Computed values

We ran SCAN+rVV10 on KGdPo2 (P63/mmc) and found that its V/N is 37.7 A^3/atom.
When In3Ga3N4Sb2 (P3m1) is calculated with PBEsol (remark: without LO-TO splitting), the maximum zone-center phonon frequency (no LO-TO splitting) is 653 cm-1.
When TaVCSe2 (P3m1) is calculated with HSE06+D3(BJ), the calculated electronic band gap is 0.00 eV.
When Cs₂LiScCl₆ (Fm3̄m) is calculated with evGW@r2SCAN, the calculated E_g^dir is 8.671 eV.
When NbCo₂Zn (Fm3̄m) ((001) biaxial strain, ε = +2.4%) is calculated with PBEsol, the V/N is 12.6 A^3/atom.
We ran revTPSS on InGa₂Sb₃ (I4̄m2) (at 2 gigapascals) (remark: doubtful: the gap is so narrow that the bands may be crossed or inverted) and found that its calculated electronic band gap is 0.14 eV.
We ran HSE12s on Mn3HgTe4 (P1) and found that its V/N is 33.7 A^3/atom.
We ran HSE06 on CsKAgSb (P2₁/m) ((001) biaxial strain, ε = -1.2%) and found that its unit cell dimension a is 6.520 angstrom, its cell parameter along the b axis is 6.414 angstrom, its c is 7.644 angstrom, its calculated density is 4.342 g/cc, its average nearest-neighbor distance is 3.217 angstrom and its distance from cesium to the closest atom in its first coordination shell is 3.814 angstrom.
We ran HSE06 on beta-Sn ((110) biaxial strain, ε = +1%) and found that its calculated electronic band gap is 0.00 eV. Experiment gives unstrained Sn (I41/amd) a band gap of 0 eV (a metal, no gap).
When Co₂Si (P6̄2m) is calculated with PBEsol+SOC, the magnetic moment is 0.55 μ_B/atom.
We ran r2SCAN on Ag2In4Ni2BiSb3 (C2) (remark: doubtful: the cells may differ in a second way, such as a distortion that only some of them made, so their differences needn't come from the stated change) and found that its maximum zone-centre vibrational frequency of the computational cell is 164.4 cm-1.
When Mg₉CdIn₂ (P3̄m1) is calculated with PBEsol, the formation enthalpy is -0.09 eV/atom.